First-principles data

formula; case; theory; remark; Arrhenius activation energy for reaction from the adsorbed state (250 °C) [eV]; log10 of the surface reaction rate constant relative to the adsorbed state, k in s⁻¹, T = 250 °C; decadic logarithm of the reverse reaction rate constant, k in s⁻¹, at 250 °C; decadic logarithm of the reaction probability per incident molecule at 250 °C
non-crystalline SiO2 with 4.1 surface OH groups per square nanometer; "reaction O-H* + Hf(MeCp)2Me(OMe) → O-Hf(MeCp)2Me* + MeOH (Hf(MeCp)2Me(OMe) = methoxo(methyl)bis(methylcyclopentadienyl)hafnium) at a full inhibitor layer of (dimethylamino)trimethylsilane (bound by SiMe3(NMe2) + H* → SiC3H9* + C2H7N; 2.8 per nm²), less one molecule per cell,, 1.45 nm² periodic slab, gas held at 10 Pa"; transition-state theory on HSE06-D3(BJ)//r2SCAN+rVV10; "not checked against measurements; an unconfirmed saddle; one patch of a glass that a learned potential made; the slab has a lower form; with estimated vibrations"; 0.74; 3.6; 12.0; -6.3